{"compound": "K2TiSi3O9·H2O", "space_group": "P212121", "method": "r2SCAN", "zz component of the Ti electric-field-gradient tensor in its principal axis system [×10²¹ V/m²]": -1.19, "EFG asymmetry parameter η at the Ti site": 0.80, "magnitude of C_Q(Ti) [MHz]": 7.11, "maximum titanium nuclear quadrupole resonance (NQR) frequency [MHz]": 1.42}
{"compound": "Sr2Ag2In", "space_group": "P4/mbm", "method": "r2SCAN", "zz component of the In electric-field-gradient tensor in its principal axis system [×10²¹ V/m²]": 6.71, "EFG asymmetry parameter η at the In site": 0.00, "magnitude of C_Q(In) [MHz]": 125, "maximum indium nuclear quadrupole resonance (NQR) frequency [MHz]": 20.9}
{"compound": "Au7P10I", "space_group": "P-62m", "method": "r2SCAN", "zz component of the I electric-field-gradient tensor in its principal axis system [×10²¹ V/m²]": 14.1, "EFG asymmetry parameter η at the I site": 0.00, "magnitude of C_Q(I) [MHz]": 235, "maximum iodine nuclear quadrupole resonance (NQR) frequency [MHz]": 70.5}
{"compound": "KRhHF6", "space_group": "P1", "method": "r2SCAN", "zz component of the H electric-field-gradient tensor in its principal axis system [×10²¹ V/m²]": 1.03, "EFG asymmetry parameter η at the H site": 0.11, "magnitude of C_Q(H) [MHz]": 0.071, "maximum hydrogen nuclear quadrupole resonance (NQR) frequency [MHz]": 0.055}
{"compound": "YCuOS", "space_group": "P4/nmm", "method": "r2SCAN", "zz component of the Y electric-field-gradient tensor in its principal axis system [×10²¹ V/m²]": 6.74, "EFG asymmetry parameter η at the Y site": 0.00, "zz component of the Cu electric-field-gradient tensor in its principal axis system [×10²¹ V/m²]": -0.158, "EFG asymmetry parameter η at the Cu site": 0.00, "magnitude of C_Q(Cu) [MHz]": 0.842, "maximum copper nuclear quadrupole resonance (NQR) frequency [MHz]": 0.421}
{"compound": "C16H28Cl6MnN4", "space_group": "P-1", "method": "r2SCAN+rVV10", "zz component of the Mn electric-field-gradient tensor in its principal axis system [×10²¹ V/m²]": 2.52, "EFG asymmetry parameter η at the Mn site": 0.66, "magnitude of C_Q(Mn) [MHz]": 20.1, "maximum manganese nuclear quadrupole resonance (NQR) frequency [MHz]": 5.62}
{"compound": "K3Bi2PuSe6", "space_group": "C2/m", "method": "r2SCAN+rVV10", "zz component of the Bi electric-field-gradient tensor in its principal axis system [×10²¹ V/m²]": -3.58, "EFG asymmetry parameter η at the Bi site": 0.04, "magnitude of C_Q(Bi) [MHz]": 36.5, "maximum bismuth nuclear quadrupole resonance (NQR) frequency [MHz]": 6.09}
{"compound": "Sr8Bi5As", "space_group": "I-4", "method": "r2SCAN+rVV10", "zz component of the As electric-field-gradient tensor in its principal axis system [×10²¹ V/m²]": 4.75, "EFG asymmetry parameter η at the As site": 0.00, "magnitude of C_Q(As) [MHz]": 35.7, "maximum arsenic nuclear quadrupole resonance (NQR) frequency [MHz]": 17.9}
{"compound": "CuPO3", "space_group": "Pbcm", "method": "r2SCAN+rVV10", "zz component of the Cu electric-field-gradient tensor in its principal axis system [×10²¹ V/m²]": -7.34, "EFG asymmetry parameter η at the Cu site": 0.26, "magnitude of C_Q(Cu) [MHz]": 39.0, "maximum copper nuclear quadrupole resonance (NQR) frequency [MHz]": 19.7, "zz component of the P electric-field-gradient tensor in its principal axis system [×10²¹ V/m²]": -6.78, "EFG asymmetry parameter η at the P site": 0.16}
{"compound": "BaCo4Sn12", "space_group": "Im-3", "method": "r2SCAN", "zz component of the Ba electric-field-gradient tensor in its principal axis system [×10²¹ V/m²]": 0.03, "zz component of the Co electric-field-gradient tensor in its principal axis system [×10²¹ V/m²]": 5.85, "EFG asymmetry parameter η at the Co site": 0.17, "magnitude of C_Q(Co) [MHz]": 59.4, "maximum cobalt nuclear quadrupole resonance (NQR) frequency [MHz]": 12.7, "zz component of the Sn electric-field-gradient tensor in its principal axis system [×10²¹ V/m²]": -19.9}
{"compound": "TaW2Mo", "space_group": "Pmmm", "method": "r2SCAN", "zz component of the Ta electric-field-gradient tensor in its principal axis system [×10²¹ V/m²]": 5.42, "EFG asymmetry parameter η at the Ta site": 0.08, "magnitude of C_Q(Ta) [MHz]": 416, "maximum tantalum nuclear quadrupole resonance (NQR) frequency [MHz]": 89.0, "zz component of the Mo electric-field-gradient tensor in its principal axis system [×10²¹ V/m²]": -1.86, "EFG asymmetry parameter η at the Mo site": 0.92}
{"compound": "Y2MgBi", "space_group": "P4/mmm", "method": "r2SCAN+rVV10", "zz component of the Bi electric-field-gradient tensor in its principal axis system [×10²¹ V/m²]": 37.8, "EFG asymmetry parameter η at the Bi site": 0.01, "magnitude of C_Q(Bi) [MHz]": 385, "maximum bismuth nuclear quadrupole resonance (NQR) frequency [MHz]": 64.2}
{"compound": "C12H8Br2S", "space_group": "Pc", "method": "r2SCAN+rVV10", "zz component of the S electric-field-gradient tensor in its principal axis system [×10²¹ V/m²]": 18.3, "EFG asymmetry parameter η at the S site": 0.70, "magnitude of C_Q(S) [MHz]": 30.7, "maximum sulfur nuclear quadrupole resonance (NQR) frequency [MHz]": 16.6}
{"compound": "Nb4WRh", "space_group": "P2/m", "method": "r2SCAN", "zz component of the W electric-field-gradient tensor in its principal axis system [×10²¹ V/m²]": 9.38, "EFG asymmetry parameter η at the W site": 0.62, "zz component of the Rh electric-field-gradient tensor in its principal axis system [×10²¹ V/m²]": 6.04, "EFG asymmetry parameter η at the Rh site": 0.95}
{"compound": "K2UAsS5", "space_group": "Cmc2_1", "method": "r2SCAN+rVV10", "zz component of the As electric-field-gradient tensor in its principal axis system [×10²¹ V/m²]": -20.7, "EFG asymmetry parameter η at the As site": 0.29, "magnitude of C_Q(As) [MHz]": 156, "maximum arsenic nuclear quadrupole resonance (NQR) frequency [MHz]": 79.0}
{"compound": "C6H22BiCl6N3O", "space_group": "P-1", "method": "r2SCAN+rVV10", "zz component of the O electric-field-gradient tensor in its principal axis system [×10²¹ V/m²]": -15.0, "EFG asymmetry parameter η at the O site": 0.75, "magnitude of C_Q(O) [MHz]": 9.26, "maximum oxygen nuclear quadrupole resonance (NQR) frequency [MHz]": 2.55}